Calculated properties

We ran r²SCAN on an In atom (bonded to 6 O; 3.78 Å from the defect) at an O vacancy holding one H (charge +1; as H on metal; the missing O was bonded to 3 In; nearest metals In at 2.0 Å, In at 2.2 Å, In at 2.3 Å, Ga at 3.2 Å and Zn at 3.6 Å) in amorphous InGaZnO4 with a low mass density of 4.75 g cm⁻³ (remark: not checked against measurements; a learned potential made the glass; without the cell's charged background, about 0.2 eV higher per unit of positive charge; with the core hole its sign may differ) and found that its initial-state In 1s core-level binding energy shift relative to the In average in the defect-free film is -0.18 eV and its ΔE_B(In 1s, initial state) with respect to the same site in the defect-free cell is 0.10 eV.